Calculated properties

OFR2 gives Ag$_{3}$CuAl$_{2}$ [P3m1] a density of states within about 0.2 eV of the Fermi energy of 0.262 states/eV per atom. DFT (r2SCAN) predicts that Cu$_{2}$Ga$_{2}$SeTe$_{3}$ [C2] (-3.6% biaxial strain in the (001) plane, other dimensions held) (remark: without LO-TO splitting) has a highest optical phonon frequency at Γ of 251 1/cm. DFT (r2SCAN) predicts that ZrVGe [I4/mmm] (remark: without LO-TO splitting) has a highest optical phonon frequency at Γ of 287 1/cm. DFT (r2SCAN) gives KBa$_{2}$BiO$_{5}$ [Immm] an electron effective mass of 0.76 mₑ. DD-PBE0 gives KVCl6 [R-3] a calculated E$_{g}$ (direct) of 2.385 eV. PET-OMAD-S (machine-learned potential) gives AgGaSiSe$_{4}$ [I$\bar{4}$] a min. optical phonon freq. at Γ (imag. as negative) of 48.51 1/cm. DFT-PBEsol gives SrZnOTe [P6$_{3}$mc] (-0.75% biaxial strain in the (10-10) plane) an energy relative to the unstrained structure of 0.708 meV per atom and an average in-plane stress (tensile positive) of -0.670 GPa. DFT (r2SCAN) gives SrCu2Sn2 [C2/m] (-1% uniaxial strain along [001]) a density of states within about 0.2 eV of the Fermi energy of 0.395 states/eV per atom, an energy relative to the unstrained structure of 0.617 meV per atom and a σ (uniaxial, tension positive) of -0.861 GPa. LDA (VWN) gives WMoPt$_{2}$ [Pmmm] (on the lattice of WMoRh2) a calculated E$_{g}$ of 0.00 eV. MACE-MPA-0 (machine-learned potential) gives Ti$_{2}$Bi$_{5}$Se$_{12}$ [C2/m] a min. optical phonon freq. at Γ (imag. as negative) of 15.05 1/cm. DFT (r2SCAN) gives GePtO$_{4}$ [I4$_{1}$md] a density of 9.078 g/cc, a nearest-neighbor distance averaged over all atoms of 1.894 Å, a lattice parameter a of 6.335 Å, a c lattice constant of 6.047 Å and an average distance from the Ge site to its 6 nearest neighbors of 1.900 Å. DFT-PBEsol predicts that Zr3GeO8 [I-42m] (+1% biaxial strain in the (110) plane) has a low-frequency dielectric constant of 24.9. DFT-PBEsol gives BaZn$_{2}$InSn [I$\bar{4}$m2] a resistivity ρ at 300 K of 19.2 μΩ-cm. PET-OMat-S (machine-learned potential) predicts that AuIn$_{4}$ [Ccce] has an atomic volume of 26.0 Å³/atom. B3PW91 gives Ba$_{2}$GaSbO$_{6}$ [Fm$\bar{3}$m] a calculated E$_{g}$ (direct) of 2.264 eV. DFT (r2SCAN) gives ScRhZn$_{2}$ [I4/mmm] a ρλ figure of merit for basal-plane transport of 11.39 10⁻¹⁶ Ω m² and a ρλ along the c-axis of 18.62 10⁻¹⁶ Ω m². DFT (r2SCAN) gives Ga7P2As2Sb3 [R3m] an atomic volume of 24.6 Å³/atom. DFT-PBEsol gives Re$_{3}$Al$_{2}$Si$_{4}$ [C2] (remark: without LO-TO splitting) a highest optical phonon frequency at Γ of 448 1/cm. DFT (r2SCAN) gives Ir$_{4}$Bi$_{4}$TeSe$_{3}$ [R3] an electron effective mass of 0.48 mₑ. hybrid DFT (HSE06) gives T′-phase La$_{2}$CuO$_{4}$ (-0.75% biaxial strain in the (100) plane) a calculated E$_{g}$ of 0.00 eV. hybrid DFT (HSE06) predicts that Sc$_{2}$In$_{2}$S [R$\bar{3}$m] (-1% uniaxial strain along [11-20]) has a density of states within about 0.2 eV of the Fermi energy of 0.490 states/eV per atom, an energy relative to the unstrained structure of 0.636 meV per atom and a σ (uniaxial, tension positive) of -0.862 GPa. DFT-PBEsol predicts that HfRhNiCu [Pmmm] has a calculated E$_{g}$ of 0.00 eV. DFT-PBEsol gives GaAl$_{2}$N$_{3}$ [I4/mmm] (-1.6% biaxial strain in the (001) plane) a min. optical phonon freq. at Γ (imag. as negative) of 207.2 1/cm, an average κ$_{L}$ at 300 K of 31.24 W/(m K), a phonon thermal conductivity perpendicular to the c-axis at 300 K of 35.94 W/(m K) and a directionally averaged lattice thermal conductivity at 300 K without isotope scattering of 31.53 W/(m K). DFT-PBEsol gives Hf$_{4}$Ni [I4/m] (at 6 GPa) (remark: without LO-TO splitting) a highest optical phonon frequency at Γ of 162 1/cm.